First-principles data

When the (010) surface of WRuO4 [Cmmm] (13.7 Å film) is calculated with DFT-PBEsol, the near-Fermi-level density of states (DOS, window half-width ≈ 0.2 eV) is 0.459 states/eV per atom.